DFT results

Cu6 S8 Se4 Sn3 Zn3 (Cm) by DFT-r2SCAN => electron occupation of the 3d subshell per copper atom 9.8, centre of gravity of the occupied Cu 3d states with respect to the top of the valence band -1.94 eV, electron occupation of the 3d subshell per zinc atom 10, centre of gravity of the occupied Zn 3d states with respect to the top of the valence band -7.46 eV, electron occupation of the 5s subshell per tin atom 1.3, centre of gravity of the occupied Sn 5s states with respect to the top of the valence band -9.03 eV
Fr2RbGdF6 (Fm-3m) by r²SCAN shifted to the HSE06 gap => RI (long-wavelength limit) 1.50, high-frequency dielectric constant ε_∞ 2.24, refractive index at 589 nm 1.50, reciprocal dispersive power 89, lowest photon energy with direct absorption coefficient α_dir ≥ 1 μm⁻¹ 8.55 eV, calculated optical absorption onset relative to E_g 1.03 eV
Zr7O11N2 (P1) by DFT-r2SCAN => elastic modulus c44 76.2 GPa, elastic modulus c55 83.3 GPa, elastic modulus c66 75.1 GPa, elastic modulus c14 4.1 GPa, elastic modulus c15 -42.5 GPa, elastic modulus c16 -5.6 GPa
double perovskite NaLa2OsO6 by DFT-r2SCAN => bandgap pressure coefficient α_P -13.6 meV/GPa, calculated volume deformation potential of the band gap a_V 1.57 eV, calculated a_V (lowest direct gap) 1.62 eV, slope of ln(magnetic moment) vs. ln(volume) 0.09, bulk modulus 116 GPa
In1 Pt2 Zr1 (Pmmn) by DFT-r2SCAN => electron occupation of the 5p subshell per indium atom 2.4, occupied In 5p band center relative to the Fermi level -3.81 eV
Mn1 O6 Ra2 Th1 (Fm-3m) by r²SCAN+U => total magnetic moment per atom 0.00 μB per atom
Al1 Sb4 Sr4 (P4_2/nmc) by r²SCAN+rVV10 => shear modulus of elasticity 17.3 GPa, E 45.0 GPa, transverse contraction ratio 0.30, mass density 4.59 g/cm^3, bulk modulus 37.9 GPa, elastic anisotropy (universal index) 0.93
Cu1 Dy1 Pb1 (P6_3/mmc) by DFT-r2SCAN => shear modulus of elasticity 43.3 GPa, E 109 GPa, transverse contraction ratio 0.26, mass density 10.7 g/cm^3, bulk modulus 72.7 GPa, elastic anisotropy (universal index) 0.37
V8N (P42/mnm) by DFT-r2SCAN => Bader partial charge averaged over V sites 0.22 e, Bader partial charge averaged over N sites -1.79 e
Tl3MnIn3Br8 (R-3m) by r²SCAN+U+rVV10 => calculated direct gap E_g^dir 1.95 eV, calculated band-gap energy (incl. SOC) 1.82 eV
Mg1 Si3 Sr2 Zn4 (P-4m2) by DFT-r2SCAN => average Bader volume per Sr atom 18.5 Å3, average Bader volume per Mg atom 7.3 Å3, average Bader volume per Zn atom 19.5 Å3, average Bader volume per Si atom 25.0 Å3
Pt2 Sc1 (Pnma) by DFT-r2SCAN => EFG tensor eigenvalue V_zz for Sc 1.63 ×10²¹ V/m², electric field gradient asymmetry η at the scandium nucleus 0.91, Sc quadrupolar coupling magnitude 8.70 MHz, highest ν_NQR(Sc) 1.70 MHz
Ge3 Pt2 Sc2 (Cmcm) by DFT-r2SCAN => electron occupation of the 3d subshell per scandium atom 1.9, occupied Sc 3d band center relative to the Fermi level -2.32 eV, electron occupation of the 5d subshell per platinum atom 9.0, occupied Pt 5d band center relative to the Fermi level -4.28 eV, electron occupation of the 4s subshell per germanium atom 1.4, occupied Ge 4s band center relative to the Fermi level -9.88 eV
C7H5KOS (potassium thiobenzoate) (C2/c) by r²SCAN+rVV10 => bulk modulus K 15 GPa
Ge2 Hf1 Zr2 (P4/mbm) by DFT-r2SCAN => partial DOS of Hf 5d states at E_F per eV and Hf atom 1.20, partial DOS of Zr 4d states at E_F per eV and Zr atom 0.92, partial DOS of Ge 4s states at E_F per eV and Ge atom 0.007, partial DOS of Ge 4p states at E_F per eV and Ge atom 0.13
Pd1 Te2 V1 (Pmna) by r²SCAN+rVV10 => formation energy from the elements -0.37 eV per atom